Calculated properties

Formula; Case; Theory; Remark; Result
Cl substituting for one Mo atom at a depth of 5.0 Å in Si-terminated tetragonal MoSi2(112); Cl moves off-site on relaxation; rev-vdW-DF2; this method missed its lab check on pure metals; reaction energy for substituting Cl for Mo, consuming HCl(g) and yielding ½ H2(g) and Mo(s) 6.27 eV
P_Ni in FM Ni(111) (site depth 2.0 Å); -; RPBE on rescaled rev-vdW-DF2 geometries; the same calculation in rev-vdW-DF2 missed its lab check on pure metals; "incorporation energy of P in place of Ni (P supplied by gaseous PH3 minus 3/2 H2, removed atom added to the ferromagnetic Ni crystal) -0.66 eV; E_seg (vs. equivalent site 4.0 Å deep, negative when this site is preferred) 0.01 eV"
Mo in place of one Si atom 1.9 Å below the Si-terminated TaSi2(10-12) surface; -; rev-vdW-DF2; this method missed its lab check on pure metals; "formation energy of substitutional Mo on the Si site (referenced to the elemental solids) 1.80 eV; E_seg (vs. equivalent site 4.2 Å deep, negative when this site is preferred) -0.31 eV"
aluminum incorporated at one Si lattice site 4.6 Å beneath the NiSi2(111) surface (Si-terminated); -; r²SCAN+rVV10 on rescaled rev-vdW-DF2 geometries; the same calculation in rev-vdW-DF2 missed its lab check on pure metals; formation energy of substitutional Al on the Si site (referenced to the elemental solids) -0.85 eV
substitutional Ga impurity at a lattice site 4.4 Å beneath the (110) surface of W; -; BEEF-vdW on rescaled rev-vdW-DF2 geometries; the same calculation in rev-vdW-DF2 missed its lab check on pure metals; substitution energy of Ga for W (Ga referenced to gas-phase GaH3 minus 3/2 H2, W to solid W) -0.55 eV
single S-for-Rh substitution 0.5 Å deep in Si-terminated RhSi(011) (MnP prototype); shortest axis b, longest axis c, sulfur relaxes out of the lattice site; rev-vdW-DF2; "this method missed its lab check on pure metals; metastable, as the impurity lies lower away from the site"; "S_Rh defect formation energy with chemical potentials from gas-phase H2S minus H2 for S and the elemental solid for Rh 0.80 eV; E_seg (vs. equivalent site 3.3 Å deep, negative when this site is preferred) -1.78 eV"
Pt substituting for one Rh atom at a depth of 2.3 Å in Al/Rh-terminated RhAl(110); -; BEEF-vdW on rescaled rev-vdW-DF2 geometries; the same calculation in rev-vdW-DF2 missed its lab check on pure metals; "formation energy of substitutional Pt on the Rh site (referenced to the elemental solids) 0.17 eV; E_seg (vs. equivalent site 4.3 Å deep, negative when this site is preferred) -0.19 eV"
Cu substituting for one Ir atom at a depth of 0.3 Å in Al/Ir-terminated IrAl(110); -; rev-vdW-DF2; this method missed its lab check on pure metals; "formation energy of substitutional Cu on the Ir site (referenced to the elemental solids) 0.69 eV; E_seg (vs. equivalent site 4.4 Å deep, negative when this site is preferred) -0.80 eV"
substitutional S impurity at a lattice site 4.1 Å beneath the (111) surface of Cu; -; BEEF-vdW on rescaled rev-vdW-DF2 geometries; the same calculation in rev-vdW-DF2 missed its lab check on pure metals; S_Cu defect formation energy with chemical potentials from gas-phase H2S minus H2 for S and the elemental solid for Cu 0.74 eV
substitutional Zr at the Al site 4.9 Å below the Al/Sc-terminated Al3Sc(111) surface; -; r²SCAN+rVV10 on rescaled rev-vdW-DF2 geometries; the same calculation in rev-vdW-DF2 missed its lab check on pure metals; formation energy of substitutional Zr on the Al site (referenced to the elemental solids) 1.20 eV
substitutional B at the Si site 5.1 Å below the Si/Ti-terminated Ti5Si3(0001) surface; -; r²SCAN+rVV10 on rescaled rev-vdW-DF2 geometries; "the same calculation in rev-vdW-DF2 missed its lab check on pure metals; the slab may have a lower magnetic state"; substitution energy of B for Si (B referenced to gas-phase BH3 minus 3/2 H2, Si to solid Si) 0.23 eV
C in place of one Ta atom 0.9 Å below the N-terminated ε-TaN(10-11) surface; C relaxes off the site; RPBE on rescaled rev-vdW-DF2 geometries; "the same calculation in rev-vdW-DF2 missed its lab check on pure metals; a host atom moved far off its site"; "reaction energy for C substitution on the Ta site, consuming CH4(g) and producing 2 H2(g) and Ta(s) 4.15 eV; E_seg (vs. equivalent site 3.3 Å deep, negative when this site is preferred) -2.41 eV"